W3S4Se2, isolated sheet, biaxially strained in plane by -1.2%; GFN1-xTB (tight binding); harmonic mean of the directional hole effective masses 0.755 m0; strain energy per atom 3.721 meV/atom; mean in-plane 2D stress (positive = tensile) -1.686 N/m
hafnium zirconium tin sulfide Hf2ZrSnS8 in I-42m; PBEsol; harmonic mean of the directional hole effective masses 0.573 m0
Mg2SSe in P4/mmm, uniaxially strained by +1.5% along [110], zero transverse strain; WC; harmonic mean of the directional hole effective masses 0.399 m0
Cs2ClBr in P4mm; LDA; harmonic mean of the directional hole effective masses 1.374 m0
cesium monosilicide (CsSi) in I41/acd, +1.5% (100) biaxial strain; PBEsol; harmonic mean of the directional hole effective masses 1.206 m0; strain energy per atom 1.300 meV/atom; direction-averaged in-plane stress σ_ip (positive for tension) 0.401 GPa
LS2 (Li2Si2O5) in Ccc2; r²SCAN (remark: doubtful); harmonic mean of the directional hole effective masses 3.865 m0
WMo3Se2Te6 in Imm2; r²SCAN+rVV10 (remark: doubtful); harmonic mean of the directional hole effective masses 0.720 m0
cesium rubidium lead iodide Cs2RbPb3I9 in P-3m1; PBEsol; harmonic mean of the directional hole effective masses 0.148 m0
SrLaGaO4 in I4mm, +2% uniaxial strain along [110]; LDA; harmonic mean of the directional hole effective masses 2.213 m0
Sn3GeSSe7, isolated sheet, biaxially strained in plane by +2%; PBE; harmonic mean of the directional hole effective masses 0.380 m0; strain energy per atom 7.696 meV/atom; mean in-plane 2D stress (positive = tensile) 1.441 N/m
lithium tin tungsten oxide Li2SnWO6 in P4/m; PBE (remark: doubtful); harmonic mean of the directional hole effective masses 1.772 m0
wurtzite AlN in P63mc, +3% uniaxial strain along [11-20]; PBE; harmonic mean of the directional hole effective masses 0.656 m0
rutile SnO2 in P42/mnm, +3.38% shear strain between [100] and [001]; PBE; harmonic mean of the directional hole effective masses 1.504 m0
tantalum vanadium niobium oxide Ta2VNbO10 in Amm2, pressurized to 15 GPa; MS2; harmonic mean of the directional hole effective masses 1.230 m0
TiO2 in R-3m; PBE (remark: doubtful); harmonic mean of the directional hole effective masses 1.326 m0 [experiment: TiO2 (anatase, I41/amd): hole mass 0.8 m_e (298 K)]
copper indium gallium oxide Cu2InGaO4 in C2/m, pressurized to 2.5 GPa; r²SCAN (remark: doubtful); harmonic mean of the directional hole effective masses 2.884 m0
scandium indium nitride Sc6InN7 in R-3m, +2.25% strain applied along the [11-20] axis; PBE (remark: doubtful: the gap is so narrow that the bands may be inverted); harmonic mean of the directional hole effective masses 0.399 m0
cadmium mercury zinc telluride CdHgZn2Te4 in Cm, +3% strain applied along the [010] axis; PBE+D3(BJ); harmonic mean of the directional hole effective masses 0.087 m0
potassium sodium telluride K5NaTe3 in P-62m; PBEsol; harmonic mean of the directional hole effective masses 1.211 m0
GaInO3 in R3c, +3% biaxial strain in the (0001) plane, other dimensions held; PBE (remark: doubtful); harmonic mean of the directional hole effective masses 1.773 m0; strain energy per atom 24.94 meV/atom
ZrTiO4 in P-4m2, at 10 GPa; LDA (remark: doubtful); harmonic mean of the directional hole effective masses 1.288 m0
Na2SiO3 in Cmc21, -1.2% biaxial strain in the (010) plane; revPBE (remark: doubtful); harmonic mean of the directional hole effective masses 3.293 m0
Hf3Si3N8 in Pm; PBE (remark: doubtful); harmonic mean of the directional hole effective masses 1.823 m0
Al4PAs3 in R3m; r²SCAN; harmonic mean of the directional hole effective masses 0.304 m0
cubic PSN in Fm-3m; PBE (remark: doubtful); harmonic mean of the directional hole effective masses 1.742 m0
Ga2AlPAs2 in P3m1; LDA; harmonic mean of the directional hole effective masses 0.126 m0
bismuth indium gallium oxide Bi2InGaO6 in P-6m2, pressurized to 6 GPa; PBEsol; harmonic mean of the directional hole effective masses 1.287 m0
chromium dibromide (CrBr2) in P-1, -0.5% (001) biaxial strain; PBE+D3(BJ) (remark: doubtful); harmonic mean of the directional hole effective masses 2.234 m0
alpha-trisilicon tetranitride, uniaxially strained by -1.5% along [0001], zero transverse strain; PW91; harmonic mean of the directional hole effective masses 1.317 m0
tellurium(IV) oxide (TeO2), isolated sheet; GLLB-SC; harmonic mean of the directional hole effective masses 0.665 m0
bismuth telluride iodide (BiTeI), isolated sheet; r²SCAN; harmonic mean of the directional hole effective masses 0.767 m0; average in-plane Young's modulus of the sheet 27.89 N/m
aluminum scandium indium nitride Al2ScInN4 in R3m; PBEsol; harmonic mean of the directional hole effective masses 0.692 m0